DFT results

Nb on Zr's site next to Sc on Zr's site in monoclinic ZrO2 (P21/c) (charge -1, spin 1/2, about C1 symmetry, nucleus: Zr with 7 O at 2.04 to 2.29 Å, 3.41 Å from the atom with the most spin) was studied in DD-PBE0 on HSE06 geometries (remark: not checked against measurements), where its CQ(⁹¹Zr) equals -24.4 MHz.